| Compound | Case | Functional | Remark | Result |
|---|---|---|---|---|
| amorphous HfO2/amorphous SiO2 stack sandwiched between TiN(001) electrodes with 1.7 additional oxygen atoms/nm² | O atom (bonded to 3 Hf at 2.05 to 2.25 Å; 2.9 Å from the defect's centre; 4.3 Å into the amorphous HfO2 from the electrode's outer plane) at interstitial O (2.0 Å into the amorphous HfO2 from the electrode's outer plane) in a stack | LAK ΔSCF on r²SCAN geometries | atoms' shifts narrowly missed their lab check; one small model of the interface; includes a wider rearrangement of the stack; atoms move off their sites; the oxide's binding energies are probably too high | EB(O 1s) relative to EF, calibrated to one measured peak 531.12 eV |
| hydroxylated m-HfO2(-111) surface with terminal OH, bridging OH and H2O coverages of 2.3, 2.3 and 2.3 nm⁻² | O atom (in CHO2; bonded to C, and to Hf of the surface) of reacted HCOOH (split into CHO2 (on Hf) and H (on O)), surface concentration Γ = 0.76 nm⁻² | r²SCAN ΔSCF on r²SCAN+rVV10 geometries | its lab check passed, but had no case like this; other products may be lower | O 1s core ionization energy (relative to the vacuum level of the surface with no adsorbate, calibrated using one experimental peak) 536.94 eV; O 1s CLS relative to the substrate component 2.20 eV; initial-state part of BE(O 1s) − BE(substrate O 1s) 1.02 eV; ΔBE_final(O 1s) vs. substrate peak 1.18 eV |
| amorphous SiO2 layer between (110)-oriented tungsten electrodes with an additional 1.8 oxygen atoms per square nanometre | O atom (bonded to 1 Si at 1.61 Å and 1 W at 1.95 Å with an angle of 135°; 2.2 Å into the amorphous SiO2 from the electrode's outer plane) in a stack | r²SCAN ΔSCF | atoms' shifts narrowly missed their lab check; one small model of the interface; the stack has a lower, rebuilt form; the oxide's binding energies are probably too high | EB(O 1s) relative to EF, calibrated to one measured peak 530.95 eV |
| bare bixbyite Y2O3(111) | surface O atom (bonded to 3 Y, and to Mo of the adsorbate; 0.1 Å below the adsorbate-free surface's top heavy atom; one of 2 alike) beside reacted MoO2Cl2 (split into ClMoO2 (on O and Y) and Cl (on Y)), coverage 0.52 per nm² | PBEsol ΔSCF on r²SCAN+rVV10 geometries | its lab check passed, but had no case like this; other products may be lower | O 1s core ionization energy (relative to the vacuum level of the surface with no adsorbate, calibrated using one experimental peak) 534.72 eV; O 1s CLS relative to the substrate component 0.68 eV |
| a-SiO2 with CH3 bonded to surface Si at 4.1 groups/nm² | O atom (in O4Ru; bonded to Ru, and to C of the surface) of reacted RuO4 (turned into CH3O4Ru (with CH3 from the slab, on Si)), surface concentration Γ = 0.69 nm⁻² | HSE06 ΔSCF on r²SCAN+rVV10 geometries | its lab check passed, but had no case like this; one small patch, and a learned potential made the glass; other products may be lower; less sure, as electrons probably drifted into a level that the hole pulls down | O 1s core ionization energy (relative to the vacuum level of the surface with no adsorbate, calibrated using one experimental peak) 537.55 eV; O 1s CLS relative to the substrate component 0.28 eV |
| a-InGaZnO4 with OH coverage of 6.9 nm⁻² | surface O atom (bonded to Zn and Ga, and to O of the adsorbate; 0.5 Å below the adsorbate-free surface's top heavy atom) beside adsorbed atomic O, surface concentration Γ = 0.86 nm⁻² | r²SCAN ΔSCF on r²SCAN+rVV10 geometries | its lab check passed, but had no case like this; one small patch, and a learned potential made the glass; the surface is metastable, as it has a lower form; a bond of the surface opens | O 1s core ionization energy (relative to the vacuum level of the surface with no adsorbate, calibrated using one experimental peak) 536.95 eV; O 1s CLS relative to the substrate component 2.41 eV; initial-state part of BE(O 1s) − BE(substrate O 1s) 1.64 eV; ΔBE_final(O 1s) vs. substrate peak 0.77 eV |
| clean (100) surface of silicon with p(2×2) ordering of buckled dimers | O atom (bonded to C; 4.1 Å above the adsorbate-free surface's top heavy atom) of intact adsorbed Mo(CO)6, surface concentration Γ = 0.85 nm⁻² | r²SCAN ΔSCF on r²SCAN+rVV10 geometries | its lab check passed, but had no case like this; at best metastable, as a reacted form is lower; less sure, as electrons probably drifted into a level that the hole pulls down | O 1s core ionization energy (relative to the vacuum level of the surface with no adsorbate, calibrated using one experimental peak) 538.92 eV |
| amorphous La2O3 on an amorphous HfO2 substrate | mean line of the regular O atoms inside the amorphous HfO2 in a stack | PBEsol ΔSCF on HSE06 geometries | one small model of the interface; includes this model's interface dipole | XPS binding energy of O 1s from the valence-band edge of amorphous La2O3, with single-line calibration to experiment 529.14 eV |
| clean α-Al2O3(0001) | O atom (in C2H7OSi; bonded to H and Si, and to Al of the surface) of reacted SiMe3(OH) (split into C2H7OSi (on Al and O) and CH3 (on Al)), surface concentration Γ = 0.73 nm⁻² | PBEsol ΔSCF on r²SCAN+rVV10 geometries | its lab check passed, but had no case like this; other products may be lower | O 1s core ionization energy (relative to the vacuum level of the surface with no adsorbate, calibrated using one experimental peak) 539.16 eV; O 1s CLS relative to the substrate component 3.70 eV |
| amorphous Al2O3 layer between (110)-oriented tungsten electrodes with an additional 6.2 oxygen atoms per square nanometre | O atom (bonded to 2 Al at 1.79 to 1.93 Å and 2 W at 2.25 to 2.27 Å; 1.9 Å into the amorphous Al2O3 from the electrode's outer plane) in a stack | LAK ΔSCF on r²SCAN geometries | atoms' shifts narrowly missed their lab check; one small model of the interface; the stack has a lower, rebuilt form; the oxide's binding energies are probably too high | EB(O 1s) relative to EF, calibrated to one measured peak 531.10 eV |
| bare W(110) slab | O atom (bonded to C, and to 2 W of the surface; one of 2 alike) of intact adsorbed tricarbonyl(2,3-dimethylbutadiene)ruthenium, surface concentration Γ = 0.88 nm⁻² | PBEsol ΔSCF on r²SCAN+rVV10 geometries | its lab check passed, but had no case like this; at best metastable, as a reacted form is lower | EB(O 1s) (EF = 0, calibrated to one experimental line) 531.61 eV |
| gaseous tetraethoxygermane (Ge(OEt)4) | O atom (bonded to C and Ge; one of 4 alike), gas phase, single molecule | RPBE ΔSCF on r²SCAN+rVV10 geometries | - | O 1s binding energy (referenced to the vacuum level, calibrated to one measured line) 537.25 eV; EB(O 1s) − EB(O 1s of O bonded to 2 H in gas-phase H2O) -2.65 eV |
| Ir(111), with a quarter layer of O in fcc hollows (2×2) | O atom (in C2H3O; bonded to C, and to Ir of the surface) of reacted acetic acid (split into C2H3O (on Ir and O) and OH (on Ir)), coverage 0.98 per nm² | RPBE ΔSCF on r²SCAN+rVV10 geometries | other products may be lower | EB(O 1s) (EF = 0, calibrated to one experimental line) 531.22 eV |
| TiN(001)–amorphous HfO2–TiN(001) junction with O added at an areal density of 5.2 nm⁻² | O atom (bonded to 1 Al at 1.90 Å, 1 Ti at 1.92 Å and 1 Hf at 2.09 Å; bonded to the added Al; 1.5 Å into the amorphous HfO2 from the electrode's outer plane) at Al on N's site (0.7 Å outside the electrode's outer plane) in a stack | PBEsol ΔSCF on r²SCAN geometries | atoms' shifts narrowly missed their lab check; one small model of the interface; the stack has a lower, rebuilt form; includes a wider rearrangement of the stack; atoms move off their sites; the oxide's binding energies are probably too high | EB(O 1s) relative to EF, calibrated to one measured peak 530.32 eV |
| clean IrO2(110) | surface O atom (bonded to 3 Ir; 2.4 Å below the surface's top heavy atom; one of 6 alike) | RPBE ΔSCF on r²SCAN+rVV10 geometries | its lab check passed, but had no case like this; the thin slab distorts | EB(O 1s) (EF = 0, calibrated to one experimental line) 529.89 eV; O 1s CLS relative to the substrate component -0.42 eV |
| Ru(0001), with a quarter layer of O in hcp hollows (2×2) | O atom (bonded to 3 Ru of the surface; one of 2 alike) of reacted O2 (split into 2 × O (on Ru)), coverage 0.99 per nm² | r²SCAN ΔSCF on r²SCAN+rVV10 geometries | other products may be lower | EB(O 1s) (EF = 0, calibrated to one experimental line) 529.86 eV |
| TiN(111) covered by 2/3 ML O + 1/3 ML OH, both on the N sites that continue the bulk lattice | surface O atom (bonded to 3 Ti; 0.1 Å below the adsorbate-free surface's top heavy atom) beside reacted atomic H (turned into H2 (with H from the slab, with no bond to the surface)), surface concentration Γ = 1.08 nm⁻² | PBEsol ΔSCF on r²SCAN+rVV10 geometries | its lab check passed, but had no case like this; an idealized termination; other products may be lower | EB(O 1s) (EF = 0, calibrated to one experimental line) 530.17 eV |
| bare InP(110) | O atom (bonded to H and C) of intact adsorbed acetic acid, coverage 0.68 per nm² | HSE06 ΔSCF on r²SCAN+rVV10 geometries | its lab check passed, but had no case like this; less sure, as electrons probably drifted into a level that the hole pulls down | O 1s core ionization energy (relative to the vacuum level of the surface with no adsorbate, calibrated using one experimental peak) 538.78 eV |
| (100) surface of Si0.5Ge0.5 with each dimer capped by OH at silicon and H at germanium, the groups alternating sides along the row | O atom (in CO2; bonded to C, and to Si of the surface) of reacted CO2 (inserted into a surface Ge-Si bond), surface concentration Γ = 0.82 nm⁻² | PBEsol ΔSCF on r²SCAN+rVV10 geometries | one random arrangement of the alloy; other products may be lower | O 1s core ionization energy (relative to the vacuum level of the surface with no adsorbate, calibrated using one experimental peak) 536.65 eV |
| gaseous bis(acetylacetonato)zinc (Zn(acac)2) | O atom (bonded to C and Zn; one of 4 alike), gas phase, single molecule | PBEsol ΔSCF on r²SCAN+rVV10 geometries | its lab check passed, but lacked some of these elements | O 1s binding energy (referenced to the vacuum level, calibrated to one measured line) 537.26 eV; EB(O 1s) − EB(O 1s of O bonded to 2 H in gas-phase H2O) -2.64 eV |
| hydroxylated m-ZrO2(-111) surface with terminal OH, bridging OH and H2O coverages of 2.3, 2.3 and 2.3 nm⁻² | - | HSE06 ΔSCF on r²SCAN+rVV10 geometries | its lab check passed, but had no case like this | vacuum-referenced O 1s XPS binding energy of the interior component at a depth of roughly 5 Å (calibrated to a single measured peak) 534.50 eV |
| anatase TiO2(001) hydroxylated to 4.7 terminal OH groups/nm² | O atom (in C6H15O3Ti; bonded to C and Ti, and to Ti of the surface) of the adsorbed product of the step O-Ti(OiPr)3* + H2O → O-Ti(OH)(OiPr)2* + iPrOH (earlier: Ti(OiPr)4 binds at O-H and loses OiPr as iPrOH), surface concentration Γ = 0.78 nm⁻² | HSE06 ΔSCF on r²SCAN+rVV10 geometries | its lab check passed, but had no case like this; the real surface's full reconstruction is left out; the product may have lower forms | O 1s core ionization energy (relative to the vacuum level of the surface with no adsorbate, calibrated using one experimental peak) 536.82 eV; O 1s CLS relative to the substrate component 1.07 eV |
| hydroxylated hexagonal La2O3(0001) (10.0 OH/nm²) | surface O atom (bonded to 2 La, and to Hf of the adsorbate; 0.2 Å below the adsorbate-free surface's top heavy atom; one of 2 alike) beside the adsorbed product of the step O-H* + O-Hf(NMe2)3* → (O)2Hf(NMe2)2* + HNMe2 (earlier: Hf(NMe2)4 binds at O-H and loses NMe2 as HNMe2), surface concentration Γ = 0.83 nm⁻² | HSE06 ΔSCF on r²SCAN+rVV10 geometries | its lab check passed, but had no case like this; one of several forms of this termination; the surface is metastable, as it has a lower form; the product may have lower forms; a little less sure, as it converged slowly | O 1s core ionization energy (relative to the vacuum level of the surface with no adsorbate, calibrated using one experimental peak) 532.47 eV |
| clean NiAl(110) | O atom (bonded to C; one of 4 alike) of intact adsorbed W(CO)6, surface concentration Γ = 1.08 nm⁻² | RPBE ΔSCF on r²SCAN+rVV10 geometries | its lab check passed, but had no case like this; at best metastable, as a reacted form is lower | EB(O 1s) (EF = 0, calibrated to one experimental line) 532.57 eV |